Simulation summary

[DFT (r2SCAN)] ScMgPt intermetallic (Pnma, #62): DOS at the Fermi level (SOC included) = 0.50 per eV per atom, cohesive energy per atom with spin-orbit coupling (SOC) = 4.56 eV per atom
[r2SCAN+rVV10] tantalum vanadium telluride (Ta2VTe6) (C2/m, #12): mean Bader atomic volume of tantalum = 15.6 Å3, mean Bader atomic volume of vanadium = 12.0 Å3, mean Bader atomic volume of tellurium = 34.8 Å3